Hf$_{16}$H (space group P3m1, No. 156), nonmagnetic calculation
functional: r2SCAN meta-GGA
cell volume per atom: 21.3 A^3/atom

Tb4InSe3 (space group No. 139)
functional: r2SCAN+rVV10
remark: 4f levels left out
theoretical E$_{gap}$: 0.00 eV